Simulation summary

r²SCAN predicts that CrMn2Ir (space group P4/mmm) has an average QTAIM atomic volume of Cr of 12.1 Å^3, an average QTAIM atomic volume of Mn of 11.4 Å^3 and an average QTAIM atomic volume of Ir of 21.1 Å^3.
r²SCAN predicts that In₂Ag₂Ba (space group C2/c) has a 5p-projected electron count per Ba site in the occupied bands of 6.0, a Ba 5p-band center vs. E_F (occupied states) of -14.07 eV, a 4d-projected electron count per Ag site in the occupied bands of 9.8, an Ag 4d-band center vs. E_F (occupied states) of -5.16 eV, a 5s-projected electron count per In site in the occupied bands of 1.5 and an In 5s-band center vs. E_F (occupied states) of -5.40 eV.
r²SCAN+rVV10 predicts that La₆P₃TeSe₂ (space group C2/m) has a L* (CIELAB colour) of 55, an a* value of -9, a CIELAB yellow-blue coordinate b* of -8 and a C* (CIELAB color) of 12.
r²SCAN gives Li2CaPaS4 (space group I-4m2) a saturation magnetization of 0.068 T.